Relaxed structures from a DFT study of interstitial Mn in Al2SbAs (P-4m2)

They can include metastable forms and reference structures, such as a clean host or a free molecule. Learned potentials proposed many of the starting structures, and made any amorphous part.

A periodic cell (Al24As12MnSb12, charge +3, atomic moments summing to 3.9 μB), relaxed in r2SCAN+rVV10:
49
Lattice="-4.1789 -8.3578 -5.9181 4.1789 -8.3578 5.9181 -8.3578 4.1789 5.9181" pbc="T T T"
As -2.081 -10.468 -2.927
As -6.358 -6.266 -2.893
Al -2.098 -12.576 -1.608
Al -6.269 -8.386 -1.578
Al -2.091 -8.388 -1.59
Al -2.109 -4.153 -1.594
Al -6.259 -4.129 -1.605
Sb -4.165 -12.532 0
Sb -8.355 -8.353 0.002
Sb -4.179 -8.348 -0.005
Sb -12.527 -4.175 -0.001
Sb -8.394 -4.159 -0.024
Sb -4.193 -4.18 -0.003
Sb -0.018 -4.182 -0.009
Al -4.149 -10.442 1.583
Al 0.043 -10.414 1.623
Al -8.401 -6.275 1.616
Al -4.151 -6.266 1.585
Al -0.021 -6.272 1.611
Al -4.128 -2.091 1.585
Al 0.026 -2.12 1.64
Al -0.121 -14.627 1.722
Al -8.243 -2.078 1.708
As -2.067 -10.451 2.925
As 2.077 -6.271 2.947
As -6.27 -6.184 2.895
As -10.447 -2.089 2.949
As -6.268 -10.447 2.961
As 2.096 -10.429 2.991
As -2.097 -6.274 2.97
As -6.184 -2.088 2.995
As -2.068 -2.087 2.958
Al -6.292 -12.649 4.196
Al -6.272 -8.245 4.194
Al -2.051 -8.38 4.283
Al 2.068 -8.32 4.31
Al -6.247 -4.167 4.346
Al -2.06 -4.182 4.308
Al -6.271 -0.012 4.352
Mn -6.268 -10.441 5.931
Sb -8.332 -8.368 5.915
Sb -4.186 -8.367 5.877
Sb 0.001 -8.37 5.913
Sb -8.349 -4.172 5.897
Sb -4.144 -4.184 5.907
Al -4.227 -6.259 7.521
Al -0.014 -6.274 7.481
Al -4.21 -2.093 7.52
As -2.108 -6.354 8.818

A periodic cell (Al24As12MnSb12, charge +1, atomic moments summing to 3.7 μB), relaxed in r2SCAN+rVV10:
49
Lattice="-4.1789 -8.3578 -5.9181 4.1789 -8.3578 5.9181 -8.3578 4.1789 5.9181" pbc="T T T"
As -6.306 -6.274 -2.935
As -2.088 -6.267 -2.911
Al -2.089 -12.548 -1.623
Al -6.269 -8.371 -1.589
Al -2.083 -8.385 -1.577
Al -6.265 -4.159 -1.618
Al -2.104 -4.152 -1.581
Sb -4.163 -12.532 -0.005
Sb -4.182 -8.357 0.006
Sb -8.356 -8.35 0.003
Sb -8.364 -4.172 -0.023
Sb -4.197 -4.174 0.004
Sb -0.01 -4.171 0.005
Al -4.166 -10.45 1.59
Al 0.024 -10.448 1.603
Al -8.377 -6.26 1.59
Al -4.162 -6.264 1.583
Al -0.012 -6.267 1.588
Al -4.164 -2.087 1.588
Al 0.012 -2.088 1.605
Al -0.043 -14.611 1.679
Al -8.318 -2.103 1.671
As -2.077 -10.45 2.94
As -6.267 -6.224 2.925
As -6.269 -10.452 2.965
As -10.442 -6.267 2.962
As -2.089 -6.267 2.962
As -6.236 -2.089 2.983
As -2.08 -2.084 2.955
Al -6.267 -12.611 4.241
Al -6.279 -8.294 4.244
Al -2.072 -8.369 4.292
Al 2.083 -8.337 4.3
Al -6.26 -4.174 4.341
Al -2.071 -4.175 4.309
Al -6.275 -0.004 4.339
Sb -8.354 -12.528 5.911
Sb -8.352 -8.363 5.908
Sb -4.177 -8.371 5.897
Sb 0.005 -8.368 5.907
Sb -8.349 -4.187 5.926
Sb -4.155 -4.179 5.912
Mn -6.27 -10.454 6.027
Al -4.205 -6.269 7.495
Al -0.001 -6.274 7.48
Al -4.192 -2.088 7.504
As -2.097 -6.32 8.832
As -6.258 -6.265 8.885
As -6.274 -2.088 8.86

A periodic cell (Al24As12MnSb12, charge -1, atomic moments summing to 2.9 μB), relaxed in r2SCAN+rVV10:
49
Lattice="-4.1789 -8.3578 -5.9181 4.1789 -8.3578 5.9181 -8.3578 4.1789 5.9181" pbc="T T T"
As -6.267 -6.272 -2.968
As -2.092 -10.442 -2.947
As -2.076 -6.266 -2.9
Al -2.063 -12.551 -1.619
Al -6.277 -8.356 -1.603
Al -2.083 -8.371 -1.579
Al -6.281 -4.172 -1.619
Al -2.098 -4.166 -1.577
Sb -4.186 -8.358 -0.001
Sb 0.005 -8.377 0.018
Sb -8.366 -8.333 -0.005
Sb -12.532 -4.18 0
Sb -8.364 -4.162 0
Sb -4.202 -4.176 0.006
Sb -0.005 -4.167 0.018
Al 0.029 -14.633 1.645
Al -4.166 -10.457 1.574
Al 0.013 -10.468 1.614
Al -4.183 -6.268 1.596
Al -0.001 -6.272 1.591
Al -8.372 -6.247 1.606
Al -8.362 -2.075 1.649
Al -4.183 -2.083 1.591
Al -0.001 -2.078 1.617
As -6.27 -10.453 2.899
As -2.092 -10.448 2.949
As 2.095 -10.454 2.971
As -6.271 -6.271 2.963
As -2.088 -6.267 2.951
As -6.26 -2.089 2.974
As -2.099 -2.089 2.965
Al -6.275 -12.524 4.264
Al -6.252 -8.385 4.272
Al -2.09 -8.36 4.302
Al 2.101 -8.35 4.305
Al -6.274 -4.188 4.321
Al -2.082 -4.184 4.312
Al -6.282 0.008 4.323
Mn -6.262 -10.446 5.925
Sb -8.343 -8.367 5.922
Sb 0.005 -8.358 5.902
Sb -4.167 -8.348 5.926
Sb -4.176 -4.187 5.906
Sb 0.022 -4.185 5.897
Al -4.185 -6.266 7.524
Al 0.004 -6.271 7.498
Al -4.19 -2.085 7.485
As -2.08 -6.273 8.873
As -6.262 -2.093 8.861

A periodic cell (Al24As12MnSb12, charge -1, atomic moments summing to 3.7 μB), relaxed in r2SCAN+rVV10:
49
Lattice="-4.1789 -8.3578 -5.9181 4.1789 -8.3578 5.9181 -8.3578 4.1789 5.9181" pbc="T T T"
As -2.087 -10.441 -2.956
As -6.308 -6.276 -2.964
As -2.08 -6.274 -2.937
Al -2.103 -12.535 -1.617
Al -6.279 -8.364 -1.603
Al -2.082 -8.369 -1.587
Al -6.262 -4.176 -1.628
Al -2.087 -4.173 -1.604
Sb -0.02 -12.516 -0.002
Sb -8.35 -8.35 0.017
Sb -4.191 -8.354 0.003
Sb -8.345 -4.186 -0.019
Sb -4.18 -4.182 -0.013
Al -0.023 -14.598 1.646
Al -4.183 -10.453 1.601
Al 0.006 -10.433 1.611
Al -8.362 -6.255 1.606
Al -4.174 -6.259 1.591
Al -0.011 -6.264 1.603
Al -8.319 -2.116 1.65
Al -4.145 -2.091 1.581
Al 0.017 -2.094 1.595
As -2.092 -10.447 2.948
As -6.264 -10.451 2.993
As 2.089 -10.444 2.967
As -2.097 -6.267 2.966
As -6.262 -6.209 2.951
As -6.213 -2.094 2.958
As -2.072 -2.087 2.953
Al -6.248 -12.612 4.25
Al -2.083 -8.365 4.305
Al -6.3 -8.298 4.263
Al 2.09 -8.342 4.301
Al -6.253 -4.156 4.331
Al -2.092 -4.175 4.315
Al -6.257 -0.026 4.327
Sb -8.35 -12.534 5.908
Mn -6.266 -10.451 5.945
Sb -4.185 -8.364 5.908
Sb 0.008 -8.365 5.9
Sb -8.346 -4.172 5.927
Sb -4.167 -4.174 5.939
Sb -0.007 -4.182 5.919
Sb -8.353 -0.005 5.917
Al -4.207 -6.274 7.513
Al -0.023 -6.285 7.499
Al -4.174 -2.081 7.532
As -2.105 -6.34 8.857
As -6.271 -2.082 8.871

A periodic cell (Al24As12MnSb12, charge -3, atomic moments summing to 2.5 μB), relaxed in r2SCAN+rVV10 with forces of up to 0.25 eV/Å left:
49
Lattice="-4.1789 -8.3578 -5.9181 4.1789 -8.3578 5.9181 -8.3578 4.1789 5.9181" pbc="T T T"
Al -4.19 -7.425 -3.562
As -6.32 -6.109 -3.016
Mn -4.186 -9.449 -2.184
Al -6.236 -8.19 -1.686
Al -2.12 -8.198 -1.7
Al -1.944 -12.558 -1.583
Al -6.288 -4.114 -1.602
Al -2.076 -4.089 -1.633
Sb -4.149 -12.451 -0.076
Sb -0.045 -8.36 -0.049
Sb -8.315 -8.296 -0.036
Sb -8.389 -4.108 -0.003
Sb -4.176 -4.12 -0.019
Sb 0.024 -12.782 0.114
Sb -4.15 -8.3 0.167
Al -0.011 -10.534 1.452
Al -0.004 -6.252 1.532
Al -0.001 -1.941 1.463
Al -4.156 -10.432 1.643
Al -8.376 -6.206 1.59
Al -4.184 -6.168 1.629
Al -8.363 -1.994 1.57
Al -4.175 -2.012 1.585
As -6.264 -10.391 2.935
As -2.039 -10.418 2.947
As -2.07 -6.258 2.934
As -6.27 -2.026 2.933
As -10.417 -1.935 2.905
As -10.42 -6.34 2.954
As -6.283 -6.206 2.955
As -2.131 -2.143 2.952
Al -6.261 -12.482 4.249
Al 2.059 -8.315 4.191
Al -6.38 -8.298 4.336
Al -2.072 -8.335 4.276
Al -2.093 -4.191 4.294
Al -6.291 -4.12 4.303
Al -6.255 0.06 4.303
Sb -4.186 -8.301 5.836
Sb 0.022 -8.296 5.88
Sb -4.18 -4.139 5.895
Sb -8.356 0.049 5.897
Al -4.189 -6.239 7.476
Al -0.007 -6.176 7.451
Al -4.158 -2.034 7.475
As -6.3 -6.226 8.795
As -2.085 -6.222 8.821
As -6.271 -2.05 8.792
Sb -4.209 -4.097 11.641

A periodic cell (Al24As12MnSb12, charge -2, atomic moments summing to 2.7 μB), relaxed in r2SCAN+rVV10 with forces of up to 0.19 eV/Å left:
49
Lattice="-4.1789 -8.3578 -5.9181 4.1789 -8.3578 5.9181 -8.3578 4.1789 5.9181" pbc="T T T"
Al -4.185 -7.415 -3.575
As -6.318 -6.115 -3.015
Mn -4.182 -9.478 -2.193
Al -6.218 -8.184 -1.675
Al -2.125 -8.196 -1.685
Al -1.951 -12.558 -1.573
Al -6.279 -4.114 -1.608
Al -2.08 -4.095 -1.64
Sb -4.15 -12.443 -0.057
Sb -0.042 -8.36 -0.048
Sb -8.315 -8.301 -0.045
Sb -8.38 -4.11 -0.009
Sb -4.175 -4.123 -0.023
Sb 0.018 -12.782 0.121
Sb -4.153 -8.285 0.166
Al -0.014 -10.534 1.449
Al 0.005 -1.939 1.427
Al -0.006 -6.251 1.528
Al -4.164 -10.411 1.639
Al -8.365 -6.214 1.571
Al -4.184 -6.162 1.631
Al -8.354 -1.995 1.562
Al -4.174 -2.023 1.568
As -6.272 -10.386 2.935
As -2.046 -10.418 2.946
As -2.067 -6.254 2.942
As -6.262 -2.024 2.929
As -10.406 -1.947 2.907
As -10.402 -6.339 2.963
As -6.286 -6.202 2.962
As -2.13 -2.147 2.955
Al 2.054 -8.319 4.192
Al -6.266 -12.482 4.255
Al -6.379 -8.295 4.348
Al -2.076 -8.336 4.277
Al -2.09 -4.189 4.301
Al -6.288 -4.113 4.309
Al -6.261 0.059 4.304
Sb -4.183 -8.301 5.841
Sb 0.019 -8.293 5.882
Sb -4.177 -4.141 5.897
Sb -8.363 0.042 5.892
Al -4.197 -6.238 7.476
Al -0.01 -6.176 7.454
Al -4.171 -2.037 7.471
As -6.304 -6.23 8.799
As -2.093 -6.222 8.825
As -6.283 -2.048 8.802
Sb -4.213 -4.088 11.639

A periodic cell (Al24As12MnSb12, atomic moments summing to 3.4 μB), relaxed in r2SCAN+rVV10:
49
Lattice="-4.1789 -8.3578 -5.9181 4.1789 -8.3578 5.9181 -8.3578 4.1789 5.9181" pbc="T T T"
As -2.09 -10.444 -2.953
As -6.291 -6.275 -2.956
As -2.081 -6.269 -2.918
Al -2.094 -12.542 -1.619
Al -6.27 -8.368 -1.601
Al -2.085 -8.375 -1.583
Al -6.259 -4.166 -1.627
Al -2.1 -4.163 -1.592
Sb -4.175 -12.533 -0.004
Sb -0.006 -12.525 -0.006
Sb -8.352 -8.353 0.003
Sb -4.188 -8.359 0.004
Sb 0.006 -8.358 0.01
Sb -8.349 -4.186 -0.022
Sb -4.191 -4.18 0
Sb -0.008 -4.173 0.001
Al -4.173 -10.451 1.597
Al 0.02 -10.44 1.607
Al -8.377 -6.265 1.596
Al -4.169 -6.267 1.589
Al -0.01 -6.263 1.591
Al -4.164 -2.09 1.585
Al 0.013 -2.089 1.599
Al -0.02 -14.603 1.651
Al -8.323 -2.112 1.651
As -2.082 -10.447 2.941
As -6.267 -6.231 2.939
As -6.265 -10.454 2.98
As 2.095 -10.442 2.973
As -2.091 -6.267 2.963
As -6.237 -2.094 2.97
As -2.081 -2.087 2.951
Al -6.257 -12.61 4.254
Al -2.076 -8.367 4.298
Al -6.287 -8.303 4.266
Al 2.087 -8.333 4.302
Al -6.264 -4.173 4.335
Al -2.082 -4.176 4.31
Al -6.271 -0.012 4.333
Sb -8.351 -12.532 5.907
Sb -4.176 -8.365 5.906
Sb 0.006 -8.364 5.907
Sb -4.163 -4.174 5.92
Mn -6.264 -10.453 6.002
Al -4.209 -6.266 7.504
Al -0.004 -6.273 7.49
Al -4.184 -2.083 7.516
As -2.097 -6.321 8.844
As -6.274 -2.082 8.863

A periodic cell (Al24As12MnSb12, atomic moments summing to 4 μB), relaxed in r2SCAN+rVV10 with forces of up to 0.15 eV/Å left:
49
Lattice="-4.1789 -8.3578 -5.9181 4.1789 -8.3578 5.9181 -8.3578 4.1789 5.9181" pbc="T T T"
As -6.319 -6.272 -2.948
As -2.082 -6.269 -2.937
Al -2.089 -12.539 -1.62
Al -6.275 -8.366 -1.597
Al -2.081 -8.376 -1.592
Al -6.276 -4.168 -1.621
Al -2.094 -4.161 -1.602
Sb -4.173 -12.533 -0.003
Sb -4.182 -8.356 0.004
Sb 0.006 -8.361 0.008
Sb -8.35 -8.347 0.017
Sb -8.377 -4.154 -0.018
Sb -4.189 -4.179 -0.011
Sb -0.005 -4.175 0.003
Al -4.18 -10.452 1.601
Al 0.012 -10.449 1.607
Al -4.167 -6.26 1.587
Al -0.012 -6.267 1.598
Al -8.363 -6.244 1.596
Al -4.143 -2.09 1.583
Al 0.019 -2.082 1.599
Al -0.034 -14.605 1.673
Al -8.311 -2.106 1.679
As -2.087 -10.448 2.943
As -6.263 -6.206 2.934
As -6.267 -10.454 2.991
As -10.438 -6.266 2.957
As -2.094 -6.268 2.966
As -6.206 -2.092 2.972
As -2.068 -2.084 2.952
Al -6.263 -12.615 4.232
Al -6.291 -8.296 4.241
Al -2.085 -8.367 4.3
Al 2.092 -8.338 4.3
Al -6.256 -4.162 4.334
Al -2.084 -4.173 4.311
Al -6.264 -0.023 4.335
Sb -8.339 -12.514 5.909
Sb -8.351 -8.365 5.912
Sb -4.198 -8.392 5.902
Sb 0.006 -8.364 5.902
Sb -4.161 -4.184 5.931
Mn -6.273 -10.451 6.003
Al -4.208 -6.289 7.503
Al -0.02 -6.277 7.491
Al -4.178 -2.088 7.524
As -2.108 -6.347 8.841
As -6.265 -6.261 8.88
As -6.271 -2.084 8.865

A periodic cell (Al24As12MnSb12, charge +2, atomic moments summing to 4.5 μB), relaxed in r2SCAN+rVV10:
49
Lattice="-4.1789 -8.3578 -5.9181 4.1789 -8.3578 5.9181 -8.3578 4.1789 5.9181" pbc="T T T"
As -2.087 -10.465 -2.948
As -6.35 -6.271 -2.895
Al -2.107 -12.562 -1.612
Al -6.268 -8.388 -1.577
Al -2.093 -8.386 -1.604
Al -2.103 -4.157 -1.61
Al -6.259 -4.14 -1.604
Sb -4.171 -12.53 0.011
Sb -8.346 -8.358 0.02
Sb -4.176 -8.352 0
Sb -8.372 -4.169 -0.001
Sb -4.183 -4.181 -0.008
Sb -0.018 -4.185 -0.011
Sb -0.013 -0.003 0.007
Al -4.154 -10.441 1.589
Al 0.022 -10.419 1.599
Al -8.388 -6.277 1.605
Al -4.149 -6.264 1.576
Al -0.022 -6.271 1.587
Al -4.131 -2.095 1.577
Al 0.014 -2.12 1.611
Al -0.131 -14.626 1.684
Al -8.23 -2.08 1.681
As -2.074 -10.449 2.94
As 2.071 -6.269 2.947
As -6.26 -6.193 2.908
As -10.447 -2.091 2.924
As -6.268 -10.447 2.986
As 2.09 -10.433 2.966
As -2.091 -6.268 2.966
As -6.181 -2.092 3.003
As -2.07 -2.09 2.959
Al -6.288 -12.648 4.232
Al -6.265 -8.243 4.227
Al -2.055 -8.368 4.285
Al 2.063 -8.333 4.3
Al -2.067 -4.179 4.312
Al -6.247 -4.172 4.359
Al -6.263 -0.013 4.361
Mn -6.27 -10.441 5.933
Sb -8.352 -8.359 5.919
Sb -4.165 -8.358 5.901
Sb 0.001 -8.366 5.918
Sb -8.361 -4.173 5.902
Sb -4.142 -4.175 5.926
Al -4.214 -6.255 7.511
Al -0.012 -6.272 7.481
Al -4.207 -2.091 7.522
As -2.102 -6.344 8.835

A periodic cell (Al24As12MnSb12, charge +2, atomic moments summing to 4.4 μB), relaxed in r2SCAN+rVV10:
49
Lattice="-4.1789 -8.3578 -5.9181 4.1789 -8.3578 5.9181 -8.3578 4.1789 5.9181" pbc="T T T"
As -2.127 -10.456 -2.964
As -2.107 -6.243 -2.978
As -6.28 -6.261 -2.949
Al -2.001 -8.34 -1.696
Al -2.12 -12.533 -1.594
Al -6.276 -8.353 -1.632
Al -6.262 -4.176 -1.601
Al -2.104 -4.168 -1.602
Sb -0.062 -12.527 0.028
Sb -0.027 -8.361 0.016
Sb -4.092 -8.348 -0.042
Sb -8.351 -4.16 -0.02
Sb -4.185 -4.162 0.002
Sb -0.026 -4.169 0.004
Mn -6.28 -8.337 1.506
Al -0.024 -14.625 1.596
Al -4.133 -10.478 1.608
Al -0.016 -10.445 1.611
Al -0.016 -6.255 1.585
Al -8.428 -6.228 1.583
Al -4.131 -6.217 1.606
Al -8.384 -2.082 1.58
Al -4.178 -2.072 1.585
Al -0.025 -2.068 1.571
As -6.282 -2.085 2.923
As -6.29 -10.435 2.983
As -2.087 -10.433 2.99
As 2.067 -10.441 2.964
As -6.287 -6.26 2.991
As -2.081 -6.263 2.978
As 2.048 -6.262 2.974
As -2.096 -2.084 2.96
Al -6.401 0.014 4.224
Al 2.062 -8.359 4.315
Al -2.083 -8.345 4.333
Al -2.091 -4.165 4.314
Al -6.293 -12.602 4.362
Al -6.295 -4.09 4.365
Al -6.294 -8.353 4.453
Sb -4.158 -8.345 5.932
Sb -0.003 -8.346 5.924
Sb 4.145 -8.336 5.909
Sb -4.18 -4.186 5.902
Sb -0.02 -4.176 5.924
Sb -4.29 -0.008 5.86
Al -4.223 -6.258 7.515
Al 0 -6.267 7.507
Al -4.264 -2.128 7.518
As -2.106 -6.251 8.838

A periodic cell (Al24As12MnSb12, charge +2, atomic moments summing to 4.4 μB), relaxed in r2SCAN+rVV10 with forces of up to 0.22 eV/Å left:
49
Lattice="-4.1789 -8.3578 -5.9181 4.1789 -8.3578 5.9181 -8.3578 4.1789 5.9181" pbc="T T T"
As -6.303 -6.277 -3
As -2.102 -6.281 -2.96
Al -2.122 -8.529 -1.733
Al -6.3 -8.35 -1.659
Al -2.107 -4.041 -1.729
Al -2.097 -12.573 -1.598
Al -6.296 -4.212 -1.639
Mn -2.07 -6.299 -0.18
Sb -4.196 -8.383 -0.039
Sb -8.365 -4.179 -0.023
Sb -4.178 -4.193 -0.034
Al -8.358 -6.288 1.518
Al -0.049 -14.635 1.572
Al -4.177 -10.488 1.58
Al -0.051 -10.466 1.567
Al -4.272 -6.287 1.636
Al 0.081 -6.276 1.643
Al -8.34 -2.092 1.56
Al -4.163 -2.079 1.568
Al -0.048 -2.093 1.55
As -6.264 -10.46 2.925
As -2.1 -10.474 2.942
As -10.46 -6.38 2.857
As -2.096 -6.288 2.907
As -6.26 -2.103 2.908
As -2.093 -2.094 2.932
As -6.333 -6.288 2.968
Al -6.263 -12.546 4.281
Al -6.277 -8.396 4.302
Al -2.101 -8.398 4.292
Al 2.093 -8.35 4.32
Al -6.262 -4.162 4.268
Al -2.106 -4.174 4.278
Al -6.248 -0.022 4.252
Sb -8.358 -8.369 5.898
Sb -4.19 -8.363 5.888
Sb -0.011 -8.369 5.876
Sb -8.38 -4.189 5.867
Sb -4.191 -4.192 5.872
Sb -0.023 -4.196 5.878
Sb -8.363 -0.016 5.86
Sb -4.184 -0.021 5.875
Al -4.158 -6.271 7.457
Al -0.036 -6.284 7.473
Al -4.145 -2.105 7.457
As -6.276 -6.187 8.778
As -2.105 -6.277 8.853
As -6.207 -2.104 8.866
Sb -4.16 -4.183 11.811

A periodic cell (Al24As12MnSb12, charge +1, atomic moments summing to 3.8 μB), relaxed in r2SCAN+rVV10 with forces of up to 0.13 eV/Å left:
49
Lattice="-4.1789 -8.3578 -5.9181 4.1789 -8.3578 5.9181 -8.3578 4.1789 5.9181" pbc="T T T"
As -2.157 -10.435 -2.977
As -6.306 -6.228 -2.972
As -2.117 -6.222 -2.958
Al -2.103 -4.081 -1.664
Al -2.132 -12.491 -1.576
Al -2.108 -8.358 -1.649
Al -6.312 -8.291 -1.606
Al -6.292 -4.159 -1.606
Sb -0.014 -16.671 -0.004
Sb -0.039 -12.498 0.011
Sb -8.391 -8.315 0.003
Sb -4.209 -8.292 0.009
Sb -0.016 -8.336 -0.013
Sb -4.189 -4.159 0.011
Sb -8.378 -4.135 -0.003
Mn -2.045 -6.232 0.218
Al -0.047 -14.588 1.59
Al -4.2 -10.412 1.6
Al -0.056 -10.415 1.599
Al -8.432 -6.222 1.579
Al 0.054 -6.232 1.637
Al -8.378 -2.047 1.58
Al -4.199 -2.036 1.59
Al -0.071 -2.033 1.589
Al -4.346 -6.223 1.694
As 2.055 -10.367 2.93
As -6.295 -2.046 2.936
As -6.292 -10.402 2.954
As -2.12 -10.417 2.969
As -6.394 -6.228 3.013
As -2.167 -6.218 2.966
As 2.095 -6.223 2.99
As -2.127 -2.03 2.965
Al -6.285 -12.492 4.311
Al -6.314 -8.338 4.338
Al -2.13 -8.332 4.316
Al 2.063 -8.316 4.34
Al -6.293 -4.104 4.306
Al -2.14 -4.11 4.317
Al -6.271 0.037 4.287
Sb -4.218 -8.312 5.916
Sb -0.037 -8.314 5.909
Sb -4.223 -4.13 5.919
Sb -0.052 -4.134 5.914
Sb -8.363 0.059 5.896
Al -4.198 -6.222 7.5
Al -0.041 -6.226 7.503
Al -4.194 -2.044 7.505
As -2.119 -6.221 8.875

A periodic cell (Al24As12MnSb12, atomic moments summing to 3.4 μB), relaxed in r2SCAN+rVV10 with forces of up to 0.26 eV/Å left:
49
Lattice="-4.1789 -8.3578 -5.9181 4.1789 -8.3578 5.9181 -8.3578 4.1789 5.9181" pbc="T T T"
As -6.269 -6.253 -2.981
As -2.096 -6.244 -2.956
As -2.098 -10.431 -2.945
Al -2.105 -12.532 -1.594
Al -6.266 -8.34 -1.645
Al -2.105 -8.328 -1.605
Al -6.269 -4.174 -1.623
Al -2.103 -4.136 -1.625
Sb -0.024 -16.67 -0.016
Sb -0.012 -12.512 -0.006
Sb -4.198 -8.349 -0.018
Sb -0.015 -8.336 -0.011
Sb -8.377 -4.158 -0.026
Sb -4.182 -4.172 -0.021
Al 0.007 -14.591 1.598
Al -4.178 -10.431 1.575
Al -0.027 -10.424 1.584
Al -8.365 -6.274 1.609
Al -4.186 -6.26 1.573
Al -0.008 -6.254 1.59
Al -8.403 -2.067 1.574
Al -4.179 -2.081 1.556
Al -0.01 -2.043 1.602
As -6.276 -10.38 2.921
As 2.069 -10.42 2.936
As -6.267 -6.259 2.945
As -2.104 -6.251 2.943
As -6.28 -2.14 2.899
As -2.105 -2.085 2.935
As -2.106 -10.432 2.958
As 2.069 -6.244 2.953
Al -6.311 -12.445 4.243
Al -6.253 -0.094 4.238
Al -6.277 -8.325 4.324
Al -2.101 -8.339 4.306
Al 2.068 -8.341 4.288
Al -6.283 -4.183 4.315
Al -2.102 -4.17 4.306
Mn -6.286 2.116 5.767
Sb -4.181 -8.326 5.918
Sb -0.01 -8.338 5.904
Sb -0.022 -4.171 5.918
Sb -4.187 -4.148 5.908
Sb -8.353 0.01 5.89
Sb -4.175 0.004 5.884
Al -0.003 -6.265 7.516
Al -4.194 -6.23 7.513
Al -4.213 -2.064 7.508
As -2.098 -6.259 8.901

A periodic cell (Al24As12MnSb12, atomic moments summing to 3.3 μB), relaxed in r2SCAN+rVV10 with forces of up to 0.16 eV/Å left:
49
Lattice="-4.1789 -8.3578 -5.9181 4.1789 -8.3578 5.9181 -8.3578 4.1789 5.9181" pbc="T T T"
As -2.068 -6.236 -2.912
As -6.211 -6.368 -2.842
Al -2.079 -12.52 -1.642
Al -2.078 -8.334 -1.569
Al -2.083 -4.153 -1.554
Al -6.238 -8.436 -1.503
Al -6.275 -4.131 -1.489
Sb 0.004 -16.69 0.017
Sb -4.145 -12.516 -0.014
Sb -0.01 -12.518 0.024
Sb -8.354 -8.333 0.04
Sb 0.014 -4.155 0.032
Sb -4.141 -8.365 0.064
Sb -4.158 -4.152 0.057
Sb -8.366 -4.143 0.062
Al 0.025 -14.637 1.649
Al 0.02 -10.39 1.64
Al -4.169 -6.255 1.631
Al 0.012 -6.255 1.606
Al -8.335 -6.24 1.625
Al -4.159 -2.059 1.639
Al 0.019 -2.059 1.611
Al -4.157 -10.448 1.679
Al -8.34 -2.059 1.653
Mn -2.134 -12.511 1.959
As -6.274 -10.436 2.991
As 2.099 -10.43 2.998
As -2.044 -10.278 3.049
As -10.429 -6.228 2.975
As -6.255 -6.244 3
As -2.067 -6.235 2.981
As -6.242 -2.058 2.999
As -2.058 -2.09 2.989
Al -6.246 -8.341 4.336
Al 2.086 -8.339 4.349
Al -2.096 -4.165 4.328
Al -6.242 -4.15 4.349
Al -6.259 0.032 4.349
Al -6.255 -12.516 4.355
Al -2.071 -8.232 4.429
Sb -8.336 -4.159 5.928
Sb -4.192 -8.332 5.971
Sb 0.034 -8.306 5.995
Sb -4.155 -4.165 5.95
Al -4.173 -2.076 7.533
Al -4.174 -6.241 7.561
Al 0.038 -6.219 7.61
As -2.08 -6.236 8.911
As -6.259 -2.096 8.884

A periodic cell (Al24As12MnSb12, charge +2, atomic moments summing to 4.4 μB), relaxed in r2SCAN+rVV10:
49
Lattice="-4.1789 -8.3578 -5.9181 4.1789 -8.3578 5.9181 -8.3578 4.1789 5.9181" pbc="T T T"
As -2.108 -10.441 -2.913
As -6.296 -6.283 -2.946
As -2.102 -6.271 -2.91
Al -6.164 -4.169 -1.678
Al -6.289 -8.356 -1.57
Al -2.103 -12.615 -1.536
Al -2.096 -4.098 -1.536
Al -2.109 -8.361 -1.445
Sb -8.254 -4.173 -0.024
Sb -4.187 -4.185 0.032
Sb -4.232 -8.356 0.052
Mn -10.437 -4.173 1.515
Al -0.062 -14.593 1.602
Al -4.19 -10.455 1.617
Al -0.019 -10.441 1.601
Al -8.306 -6.302 1.632
Al -4.186 -6.269 1.629
Al -0.037 -6.264 1.619
Al -4.189 -2.081 1.604
Al -0.081 -2.13 1.622
Al -8.301 -2.043 1.628
As -6.267 -10.443 2.991
As -2.097 -10.428 2.963
As -6.256 -6.258 3.011
As -2.105 -6.268 2.985
As -6.25 -2.089 3
As -2.127 -2.084 2.996
Al 1.968 -8.354 4.24
Al -6.265 -12.536 4.308
Al -6.251 -8.359 4.341
Al -2.091 -8.352 4.338
Al -2.103 -4.184 4.332
Al -6.264 0.01 4.334
Al -6.253 -4.171 4.356
Sb -0.012 -8.354 5.942
Sb 4.076 -8.369 5.881
Sb -8.343 -8.344 5.923
Sb -4.172 -8.347 5.941
Sb -4.168 -4.171 5.942
Sb -0.022 -4.164 5.929
Sb -8.346 -0.011 5.931
Sb -4.195 -0.002 5.945
Sb -8.33 -4.169 5.953
Al -4.164 -6.255 7.522
Al -0.015 -6.253 7.508
Al -4.166 -2.093 7.528
As -6.271 -6.273 8.858
As -2.084 -6.267 8.899
As -6.274 -2.081 8.857

A periodic cell (Al24As12MnSb12, charge +2, atomic moments summing to 4.4 μB), relaxed in r2SCAN+rVV10 with forces of up to 0.24 eV/Å left:
49
Lattice="-4.1789 -8.3578 -5.9181 4.1789 -8.3578 5.9181 -8.3578 4.1789 5.9181" pbc="T T T"
As -6.293 -6.293 -2.984
Al -2.119 -12.397 -1.715
Al -6.295 -8.408 -1.605
Al -2.101 -8.359 -1.579
Al -6.297 -4.18 -1.614
Al -2.118 -4.221 -1.575
Sb -4.202 -8.379 -0.021
Sb -8.383 -4.197 -0.025
Sb -4.218 -4.21 -0.009
Sb -0.018 -4.195 0.002
Al -0.067 -10.454 1.575
Al -4.179 -10.447 1.589
Al -8.349 -6.279 1.555
Al -4.227 -6.299 1.581
Al -0.059 -6.284 1.593
Al -8.344 -2.115 1.567
Al -4.196 -2.139 1.603
Al -0.07 -2.112 1.585
Al 0.061 -14.644 1.666
As -6.276 -10.472 2.929
As -2.134 -6.291 2.94
As -10.47 -6.192 2.874
As -6.28 -2.112 2.949
As -2.112 -10.459 2.957
As -6.299 -6.287 2.957
As 2.061 -6.285 2.984
As -10.407 -2.109 2.973
As -2.118 -2.127 2.963
Al 2.041 -8.53 4.222
Al -6.279 -12.527 4.295
Al -6.26 -8.39 4.273
Al -2.139 -8.359 4.29
Al -6.276 -4.198 4.304
Al -2.131 -4.225 4.298
Al -6.294 -0.045 4.324
Mn 2.082 -6.247 5.767
Sb -8.374 -8.378 5.882
Sb -4.203 -8.39 5.904
Sb -0.033 -8.391 5.903
Sb 4.138 -8.37 5.89
Sb -8.354 -4.192 5.912
Sb -4.198 -4.193 5.92
Sb -0.016 -4.207 5.907
Sb -4.206 -0.019 5.91
Al -4.203 -6.298 7.466
Al -4.179 -2.106 7.502
Al -0.113 -6.307 7.582
As -6.304 -6.382 8.804
As -2.173 -6.293 8.912
